When tetragonal VMoRu (P4/nmm, tetragonal) is calculated with DFT-HSE06 (remark: doubtful: it includes the strain energy of another functional's geometry), the E_form is -0.20 eV atom⁻¹.